1. CaPtAuGe2 (space group P4/nmm): r²SCAN elastic constant C11 151 GPa, elastic constant C12 61.1 GPa, elastic constant C13 94.2 GPa, elastic constant C33 155 GPa, elastic constant C44 25.6 GPa, elastic constant C66 13.4 GPa
2. CsAg3S2 (space group C2/m): r²SCAN elastic constant C11 68.4 GPa, elastic constant C12 24.8 GPa, elastic constant C13 23.1 GPa, elastic constant C22 62.7 GPa, elastic constant C23 24.5 GPa, elastic constant C33 50.4 GPa
3. AgPS (space group Pnma): r²SCAN elastic constant C11 129 GPa, elastic constant C12 24.9 GPa, elastic constant C13 61.9 GPa, elastic constant C22 89.1 GPa, elastic constant C23 35.9 GPa, elastic constant C33 94.7 GPa
4. AgZn8Ga2 (space group C2/m): r²SCAN elastic constant C46 -6.4 GPa
5. Sc3SeS2 (space group Immm): r²SCAN elastic constant C44 35.4 GPa, elastic constant C55 99.8 GPa, elastic constant C66 34.4 GPa
6. hexagonal bismuth phosphate (space group P3121): r²SCAN elastic constant C11 108 GPa, elastic constant C12 35.2 GPa, elastic constant C13 29.1 GPa, elastic constant C33 191 GPa, elastic constant C44 39.5 GPa, elastic constant C14 -6.7 GPa
7. Sc4Pd2AgGa (space group R-3m): r²SCAN elastic constant C11 160 GPa, elastic constant C12 80.9 GPa, elastic constant C13 71.8 GPa, elastic constant C33 164 GPa, elastic constant C44 35.2 GPa, elastic constant C14 -10.8 GPa
8. C14H8Mn2N2O10 (space group P21/c): r2SCAN+rVV10 elastic constant C46 -6.4 GPa
9. HfZrTiZn (space group P4mm): r²SCAN elastic constant C11 173 GPa, elastic constant C12 59.4 GPa, elastic constant C13 91.0 GPa, elastic constant C33 137 GPa, elastic constant C44 83.0 GPa, elastic constant C66 47.1 GPa
10. NbWMo2 (space group Immm): r²SCAN elastic constant C11 468 GPa, elastic constant C12 152 GPa, elastic constant C13 155 GPa, elastic constant C22 402 GPa, elastic constant C23 216 GPa, elastic constant C33 408 GPa
11. rubidium fluorosulfite (RbSO2F) (space group P21/m): r²SCAN elastic constant C44 6.0 GPa, elastic constant C55 6.4 GPa, elastic constant C66 15.0 GPa, elastic constant C15 1.5 GPa, elastic constant C25 0.4 GPa, elastic constant C35 2.9 GPa
12. LiEuSb (space group Pnma): r2SCAN+rVV10 elastic constant C11 70.4 GPa, elastic constant C12 20.9 GPa, elastic constant C13 18.7 GPa, elastic constant C22 88.3 GPa, elastic constant C23 25.7 GPa, elastic constant C33 64.7 GPa
13. NdPtIn (space group P-62m): r²SCAN elastic constant C11 144 GPa, elastic constant C12 74.8 GPa, elastic constant C13 89.4 GPa, elastic constant C33 122 GPa, elastic constant C44 46.3 GPa
14. PrCd3P3 (space group P63/mmc): r²SCAN elastic constant C11 136 GPa, elastic constant C12 52.9 GPa, elastic constant C13 32.3 GPa, elastic constant C33 111 GPa, elastic constant C44 26.0 GPa
15. tritellurium dichloride (Te3Cl2) (space group P21/c): r2SCAN+rVV10 elastic constant C44 13.4 GPa, elastic constant C55 9.3 GPa, elastic constant C66 8.9 GPa, elastic constant C15 1.5 GPa, elastic constant C25 -2.0 GPa, elastic constant C35 3.4 GPa
16. Sr2AuIn2 (space group C2/m): r²SCAN elastic constant C46 2.7 GPa